First-principles data

PdAu2Sn6, (100)-oriented slab, thickness t ≈ 10 Å (ordered-cell indices), Pb substitution at the outermost Sn sites; LDA; work function 4.3 eV
MnAsS4, neutral As-on-S antisite defect (AsS) (next to 1 As and 2 Mn) in a sheet, 36 atoms per supercell; HSE (remark: doubtful); work function 5.7 eV
Zr3O2, (10-11)-oriented slab, roughly 12 Å in thickness, outermost Zr sites occupied by Sn; HSE03 (remark: doubtful: this k-mesh is coarse for a metal); work function 3.7 eV
orthorhombic UMoC2 (Pnma), (001) surface plane, 5.5-Å-thick slab; GGA-PBEsol; work function 4.8 eV
Ta4TiC5 (Immm), (001) surface, 7.8 Å film; GAM; work function 3.9 eV
monoclinic RhBi2 (P2_1/c), (001) surface plane, 9.3-Å-thick slab; GGA-PBEsol; work function 4.3 eV
monoclinic SnTiNb2S8 (C2), isolated sheet, layer count 1; HSE06+D3(BJ); work function 5.5 eV
orthorhombic BaMgAg (Pnma), (001) surface plane, 9.0-Å-thick slab; rev-vdW-DF2; work function 2.4 eV
rhombohedral ZnMoF6 (R-3), (11-20) surface plane, 7.8-Å-thick slab; r²SCAN+rVV10; work function 6.1 eV
orthorhombic ZrNb2VN4 (Imm2), (100) surface plane, 5.9-Å-thick slab; GGA-PBEsol; work function 3.8 eV
orthorhombic Au2SnBi (Pmmn), (100) surface plane, 8.8-Å-thick slab; HISS+SOC; work function 4.5 eV
Cs2TlMnCl6, (110) film, about 8 Å thick (on the ordered crystal's own axes); LDA; work function 5.1 eV
orthorhombic La3Ni2Ge2 (Immm), (010) surface plane, 8.6-Å-thick slab; r²SCAN; work function 2.7 eV
orthorhombic Ru3Ga2Al (Cmmm), (010) surface plane, 19.0-Å-thick slab; r²SCAN; work function 4.7 eV
FeCo3Ge (Cmcm), (001) surface, 7.9 Å film; optB88-vdW; work function 4.7 eV
tetragonal SrMoNiP2 (I-4m2), (100) surface plane, 3.9-Å-thick slab; PBEsol+SOC; work function 4.1 eV
tetragonal Y5SiSe4 (I4/m), (100) surface plane, 13.6-Å-thick slab; HSE; work function 2.5 eV
orthorhombic U3O8 (Cmmm), (100) surface plane, 3.5-Å-thick slab; GGA-PBEsol (remark: doubtful); work function 4.5 eV
marcasite-type OsTe2, (100) surface plane, 21.1-Å-thick slab; MS-PBEl; work function 4.5 eV
monoclinic Rh4CoNi5 (C2/m), (100) surface plane, 19.1-Å-thick slab; r²SCAN; work function 4.5 eV
Pt8Ni (I4/mmm), (100) surface, 8.2 Å film; GAM (remark: doubtful); work function 5.1 eV
monoclinic PdCo3SiGe3 (Cm), (010) surface plane, 3.6-Å-thick slab; HSE12s; work function 4.9 eV
CrCoP (Pnma), (001) surface, 13.1 Å film; vdW-DF-C09; work function 4.2 eV
hexagonal Mn (P6_3/mmc), (0001) surface plane, 4.0-Å-thick slab; vdW-DF3-opt1; work function 5.2 eV; vs measured: Mn (I-43m): work function = 4.1 eV (photoelectric)
trigonal YPd2ZnGa2 (P-3m1), (11-20) surface plane, 8.5-Å-thick slab; optPBE-vdW; work function 4.4 eV
ZrAu2, (100) film, about 7 Å thick, with Pd for the outermost Au; BLYP; work function 3.3 eV
Sc5Cu4Al, (101)-oriented slab, ≈13-Å-thick layer, film plane {510} in the underlying cubic frame; HSE; work function 3.6 eV
LaY4Al2, (11-20) film, about 8 Å thick (on the ordered crystal's own axes), with Cd for the outermost Al; LDA; work function 3.5 eV
hexagonal Mn3Sn (P6_3/mmc), (0001) surface plane, 6.4-Å-thick slab; GGA-PBEsol; work function 4.6 eV
YCo2P2 (P4/nmm), (100) surface, 5.8 Å film; GGA-PBEsol; work function 4.2 eV
Sr3Au2Ga4 (C2/m), (010) surface, 4.5 Å film; GGA-PBEsol; work function 2.8 eV
rock-salt InAs (Fm-3m), (110) surface, 8.0 Å film; r²SCAN; work function 4.9 eV; vs measured: InAs (F-43m): work function = 4.9 eV (single crystal, (110) face, cleaved facet)